Cd2InGaGe2N6 (I-42d, tetragonal) | DFT-r2SCAN | computed E_g^dir: 0.95 eV
WIr2 (Pbcm, orthorhombic) | DFT-r2SCAN | shear elastic modulus: 190 GPa | modulus of elasticity in tension: 486 GPa
Cs2MgS2 (P-4m2), no spin | r2SCAN+rVV10 | density: 3.91 g/cm³ | cohesive energy (E_coh): 3.23 eV per atom
V3Ni9Cu3Zn (P21/m), (001) surface, slab: large | DFT-r2SCAN | r²SCAN ΔE_ads(H): -0.54 eV | r²SCAN ΔE_ads(S): -1.30 eV | difference in adsorption energies (H minus S) at the r²SCAN level: 0.76 eV